{"compound": "tetragonal WO3", "space_group": "P4/ncc", "system": "(100) surface, 7.9 Å film", "method": "DFT (PBE)", "computed E_g [eV]": 1.67, "experimental value": "bulk WO3 (γ, monoclinic I): band gap 2.6 eV (298 K)"}
{"compound": "Zr3CN", "space_group": "R3c", "system": "neutral O interstitial, 30-atom cell, from the pure elements", "method": "SevenNet-0 (machine-learned potential)", "E_f [eV]": -4.56}
{"compound": "TaNbO₅", "space_group": "No. 6", "system": "neutral Nb vacancy defect (v_Nb), 28 atoms/cell", "method": "DFT (PBE)", "remark": "doubtful: the moment doesn't fit the electron count, so bands are partly filled on this k-mesh", "computed largest gap near E_F [eV]": 1.474, "computed highest occupied to lowest unoccupied eigenvalue gap [eV]": 0.000}
{"compound": "SrZnPF", "system": "(100) surface slab, thickness ≈ 8 Å, Mg substituted for the outermost Zn", "method": "optB88-vdW", "electron affinity (EA) [eV]": 3.01}
{"compound": "ferroelectric NaNO₂", "system": "(110) surface, 15.2 Å slab", "method": "DFT (r2SCAN)", "surface energy γ [J m⁻²]": 0.17}
{"compound": "NiCu", "space_group": "P-6m2", "system": "(11-20) surface, 7.4 Å film", "method": "optB88-vdW", "work function [eV]": 4.38}
{"compound": "Pt₂Si", "space_group": "No. 139", "system": "neutral Pt vacancy defect (v_Pt), silicon-rich, 24 atoms/cell", "method": "DFT (PBEsol)", "E_f [eV]": 0.83}
{"compound": "antiperovskite Sc₃InN", "method": "DFT (LDA)", "electronic density of states near the Fermi level (within about 0.4 eV) [states/eV per atom]": 0.425}
{"compound": "MgReN₂", "space_group": "No. 194", "system": "(112̄0) surface, 4.3 Å slab", "method": "MACE-MPA-0 (machine-learned potential)", "surface energy γ [J m⁻²]": 1.27}
{"compound": "Fe₂SeTe", "space_group": "No. 187", "system": "(112̄0) surface, 5.8 Å slab", "method": "DFT (PBEsol)", "work function [eV]": 4.68}
{"compound": "SnSi₄C₅", "space_group": "No. 156", "method": "DFT (LDA)", "computed largest gap near E_F [eV]": 0.535, "computed highest occupied to lowest unoccupied eigenvalue gap [eV]": 0.535}
{"compound": "monoclinic HfO₂", "space_group": "No. 14", "system": "(001) surface, 10.6 Å slab", "method": "DFT (PBE)", "surface energy γ [J m⁻²]": 1.31}